{"compound": "Au8 Si1 Sn1", "space_group": "P-42m", "method": "PBEsol", "remark": "doubtful: the cell and its end members may not have kept one structure", "ΔH_mix relative to Au4Si (I-42m) and Au4Sn (I-42m) [meV per atom]": 7.309}